Formula & Space group & Functional & Average DOS within approximately ±0.4 eV of the Fermi level [states/eV per atom] & Highest Γ-point phonon frequency of the simulation cell [cm-1] \\
\hline
orthorhombic AlAgNi$_{2}$ & No. 69 & HSE06 hybrid DFT & 0.265 & 289.1 \\